Computed values

Calculations on a surface O atom (bonded to H and 2 Al, and to Al of the adsorbate; donating 2 H bonds to O; 0.1 Å above the adsorbate-free surface's top heavy atom) beside the adsorbed product of the step O-AlMe(OiPr)* + H2O2 → O-Al(OMe)(OiPr)* + H2O (earlier: AlMe2(OiPr) monomer binds at O-H and loses Me as CH4) on hydroxylated α-Al2O3(0001) termination with 15.3 μ-OH/nm² (coverage 0.73 per nm²) with r2SCAN+rVV10 (remark: the product may have lower forms) yield a bond length O-H of 0.99 Å, a shortest bond length O-Al of 1.86 Å, a longest bond length O-Al of 2.18 Å, a bond length O-Al (to the adsorbate) of 1.89 Å and a shortest hydrogen-bond length from H to its acceptor (donated to O) of 1.92 Å. Calculations on an indium interstitial in zinc-blende InP in F-43m, No. 216 (net spin 0 μB at charge +3 and 1 μB at charge +2) with HSE06 (remark: such energies were too low in their lab check) yield a vertical emission energy if radiative (electron capture at charge +3) of 0.56 eV, a vertical photoionization energy (electron release from charge +2) of 0.92 eV, a vertical emission energy if radiative (hole capture at charge +2) of 0.43 eV and a vertical photoionization energy (hole release from charge +3) of 0.79 eV. With RPBE on r2SCAN geometries, we obtain for substitutional Ge solute on the Os site at the (0001) deformation fault (I2) in Os in P63/mmc, No. 194 (remark: not checked against measurements; the reference site may not be converged) a segregation energy (on the site nearest the fault plane, negative if bound) of -0.629 eV. With HSE06 ΔSCF on r2SCAN+rVV10 geometries, we obtain for an N atom (in C16H41N4Nb; bonded to H, 2 C and Nb; donating an H bond to O; N-C 1.49 Å, N-Nb 2.38 Å) of reacted Nb(NtBu)(NEt2)3 (turned into C16H41N4Nb (with H2 from the slab, on O)) on OH-terminated α-cristobalite SiO2(101) bearing 4.9 single Si–OH groups per square nanometer (coverage 0.61 per nm²) (remark: not checked against measurements; other products may be lower) a core-level N 1s binding-energy shift (relative to N bonded to 2 C and Nb in gaseous Nb(NtBu)(NEt2)3, a mean over 3 such atoms) of 2.93 eV.